Co1 Ge1 N1 S2 (P4/mmm) by r2SCAN+rVV10 → total magnetic moment per atom 0.00 μB/atom
Al1 Ga1 In1 Mn1 O6 (Pna21) by r2SCAN → net moment per magnetic atom from an unconstrained noncollinear calculation 0.00 μB
BaCaCl4F16 (I-4) by r2SCAN+rVV10 → rigidity modulus 11 GPa, Young's modulus of elasticity 29 GPa
Ge1 Os1 Re3 Tc5 (Pm) by r2SCAN → V/N 14.3 Å^3/atom
(11-22)-oriented Fe1 Li1 Se2 surface (P3m1) by r2SCAN (remark: perhaps lowered by a distortion) → surface energy 0.27 J/m^2
LiCo(SCN)4 (P2/m) by r2SCAN+rVV10 → ΔHf 0.03 eV per atom
Fe1 Hg1 O3 (R-3c) by r2SCAN (remark: the magnetic order is undecided) → total magnetic moment per atom 0.80 μB/atom
(010)-oriented Be1 Cd6 Cr16 Ni1 S32 surface (Cm) by r2SCAN → surface energy 1.13 J/m^2
Au1 Mg1 O3 Y1 (C2/m) by r2SCAN → ΔHf -2.50 eV per atom
Al1 H6 Ir1 O6 (P21) by r2SCAN → ΔHf -1.39 eV per atom
Ba1 La3 O3 (P4/nmm) by r2SCAN → V/N 24.4 Å^3/atom
C1 Co1 F1 O3 (C2/c) by r2SCAN+U+rVV10 → density ρ 3.67 g/cm3, E_hull (compound itself excluded from the hull) 172 meV/atom